Within PET-OMAD-S+D3(BJ) (machine-learned potential), BST 50/50 (space group Amm2) (+2% isotropic strain within the (001) plane) is found to have an elastic strain energy of 10.69 meV atom⁻¹ and an avg. in-plane stress (+ = tension) of 6.873 GPa.

Within DFT (r2SCAN), BaSrHfSnO6 (space group Pmmm) (-1.6% uniaxial strain along [010]) is found to have an elastic strain energy of 2.883 meV atom⁻¹ and a σ_uniaxial (tensile > 0) of -4.154 GPa.

Within DFT (PBEsol), Cs2I6Pd (space group I4/mmm) (+0.5% isotropic strain within the (001) plane) is found to have an elastic strain energy of 0.183 meV atom⁻¹ and an avg. in-plane stress (+ = tension) of 0.165 GPa.

An atomically thin sheet of MgS2Sn (uniaxial strain of +1% parallel to the shortest primitive vector) was studied in DFT (PBE), where its elastic strain energy equals 0.307 meV atom⁻¹ and its uniaxial stress as force per unit width (positive for tension) equals 0.336 N/m.

Within DFT (PBE), O9Pb3SnTi2 (space group Pm) (ε_[010] = -1.6%, uniaxial) is found to have an elastic strain energy of 1.286 meV atom⁻¹ and a σ_uniaxial (tensile > 0) of -1.736 GPa.

LaSiGeTaO8 (space group I-4m2) (-1.5% biaxial strain in the (100) plane) was studied in PET-OMAD-S (machine-learned potential), where its elastic strain energy equals 7.875 meV atom⁻¹ and its avg. in-plane stress (+ = tension) equals -7.127 GPa.

S2TeZn3 (space group I-4m2) (-3% isotropic strain within the (001) plane) was studied in DFT (PBE), where its elastic strain energy equals 10.81 meV atom⁻¹ and its avg. in-plane stress (+ = tension) equals -2.586 GPa.

monoclinic aluminum orthoniobate (+5.4% shear, axes [001] and [010]) was studied in MACE-MPA-0 (machine-learned potential), where its elastic strain energy equals 7.929 meV atom⁻¹ and its shear stress equals 3.839 GPa.

cubic indium monophosphide (space group F-43m) (-1.5% isotropic strain within the (001) plane) was studied in SevenNet-0 (machine-learned potential), where its elastic strain energy equals 3.747 meV atom⁻¹ and its avg. in-plane stress (+ = tension) equals -1.519 GPa.

C4HfNb2Ta (space group C2/m) (-3% (001) biaxial strain, out-of-plane dimension fixed) was studied in MACE-MPA-0 (machine-learned potential), where its elastic strain energy equals 57.58 meV atom⁻¹ and its avg. in-plane stress (+ = tension) equals -28.55 GPa.

2H-SnS2 (space group P-3m1) (-1.6% biaxial strain in the (0001) plane) was studied in PET-OMat-S+D3(BJ) (machine-learned potential), where its elastic strain energy equals 6.190 meV atom⁻¹ and its avg. in-plane stress (+ = tension) equals -2.765 GPa.

Within rigid-ion Morse (force field), Ba2O6SnTi (space group P4/mmm) (-0.8% isotropic strain within the (100) plane) is found to have an elastic strain energy of 1.443 meV atom⁻¹ and an avg. in-plane stress (+ = tension) of -2.184 GPa.

CNTi2 (space group P4/mmm) (ε_[100] = +1.6%, uniaxial) was studied in PET-MAD-S 1.6 (machine-learned potential), where its elastic strain energy equals 3.116 meV atom⁻¹ and its σ_uniaxial (tensile > 0) equals 6.265 GPa.

spinel mercury thiochromite (ε_[001] = +1%, uniaxial) was studied in CHGNet 0.3.0 (machine-learned potential), where its elastic strain energy equals 0.295 meV atom⁻¹ and its σ_uniaxial (tensile > 0) equals 0.564 GPa.

Nb2TiVO8 (space group Cm) (-2.4% biaxial strain in the (001) plane) was studied in MACE-MPA-0 (machine-learned potential), where its elastic strain energy equals 12.47 meV atom⁻¹ and its avg. in-plane stress (+ = tension) equals -6.311 GPa.

Within PET-MAD-S 1.6 (machine-learned potential), Li12Au4SO11 (space group Amm2) (+1.5% uniaxial strain along [010], other dimensions held) is found to have an elastic strain energy of 1.042 meV atom⁻¹ and a σ_uniaxial (tensile > 0) of 1.966 GPa.

Within PET-OMAD-S+D3(BJ) (machine-learned potential), Mo3S4Se4W (space group Pm) (-3% isotropic strain within the (001) plane) is found to have an elastic strain energy of 27.68 meV atom⁻¹ and an avg. in-plane stress (+ = tension) of -8.783 GPa.

Within PET-OMat-S (machine-learned potential), GeSiTiZr (space group Pmm2) (ε_[100] = +1.5%, uniaxial) is found to have an elastic strain energy of 1.679 meV atom⁻¹ and a σ_uniaxial (tensile > 0) of 2.169 GPa.

Within SevenNet-l3i5+D3(BJ) (machine-learned potential), GaInS3 (space group R3c) (+1.5% isotropic strain within the (0001) plane) is found to have an elastic strain energy of 4.754 meV atom⁻¹ and an avg. in-plane stress (+ = tension) of 2.446 GPa.

sodium metaniobate (space group R3m) (+0.75% isotropic strain within the (0001) plane) was studied in DFT (PBE), where its elastic strain energy equals 1.089 meV atom⁻¹ and its avg. in-plane stress (+ = tension) equals 1.870 GPa.

Within PET-OMat-S+D3(BJ) (machine-learned potential), cubic yttrium(III) oxide (space group Ia-3) (-0.5% isotropic strain within the (001) plane) is found to have an elastic strain energy of 0.503 meV atom⁻¹ and an avg. in-plane stress (+ = tension) of -1.093 GPa.

HfZrS4 (space group P-3m1) (+1.5% biaxial strain in the (0001) plane) was studied in PBE+D3(BJ), where its elastic strain energy equals 4.700 meV atom⁻¹ and its avg. in-plane stress (+ = tension) equals 2.353 GPa.

Within PET-OMAD-S (machine-learned potential), CaF2-type nickel disilicide (ε_[001] = -1%, uniaxial) is found to have an elastic strain energy of 0.491 meV atom⁻¹ and a σ_uniaxial (tensile > 0) of -1.228 GPa.

Within DFT (PBE), Cu12Sn2SiGe (space group Fmm2) (-3% biaxial strain in the (010) plane) (remark: doubtful) is found to have an elastic strain energy of 11.54 meV atom⁻¹.

ordered WSe1.5S0.5 (space group Cm) (+3% (100) biaxial strain, out-of-plane dimension fixed) was studied in PET-OMat-S+D3(BJ) (machine-learned potential), where its elastic strain energy equals 24.93 meV atom⁻¹ and its avg. in-plane stress (+ = tension) equals 6.475 GPa.

GeO8Si2Sn (space group P2/m) (+1.2% isotropic strain within the (001) plane) was studied in rigid-ion Morse (force field), where its elastic strain energy equals 3.879 meV atom⁻¹ and its avg. in-plane stress (+ = tension) equals 5.419 GPa.

Within DFT (PBEsol), rubidium tellurite (space group C2/m) (+2% (010) biaxial strain, out-of-plane dimension fixed) is found to have an elastic strain energy of 1.955 meV atom⁻¹ and an avg. in-plane stress (+ = tension) of 0.795 GPa.

Within SevenNet-0 (machine-learned potential), W2Mo3 (space group C2/m) (+0.75% uniaxial strain along [100]) is found to have an elastic strain energy of 0.134 meV atom⁻¹ and a σ_uniaxial (tensile > 0) of 0.267 GPa.

hexagonal boron nitride (ε_[1-100] = +1.5%, uniaxial) was studied in r2SCAN+rVV10, where its elastic strain energy equals 5.203 meV atom⁻¹ and its σ_uniaxial (tensile > 0) equals 12.90 GPa.

Within GFN1-xTB (tight binding), B20 cobalt monosilicide (space group P213) (-2% isotropic strain within the (001) plane) is found to have an elastic strain energy of 10.55 meV atom⁻¹ and an avg. in-plane stress (+ = tension) of -7.659 GPa.

Mg2CdHgTe4 (space group Cm) (+0.75% biaxial strain in the (001) plane) was studied in MACE-MPA-0 (machine-learned potential), where its elastic strain energy equals 0.570 meV atom⁻¹ and its avg. in-plane stress (+ = tension) equals 0.340 GPa.

InGaSbBi (space group R3m) (+3% biaxial strain in the (10-10) plane, other dimensions held) was studied in PET-MAD-S 1.6 (machine-learned potential), where its elastic strain energy equals 16.64 meV atom⁻¹ and its avg. in-plane stress (+ = tension) equals 2.534 GPa.